With DD-RSH-CAM, we obtain for an oxygen interstitial defect ($\mathrm{O_{i}}$) in 3C-GaP a d$_{min}$(O–P), q = 0 of 1.57 Å and a d$_{min}$(O–Ga), q = -2 of 2.03 Å.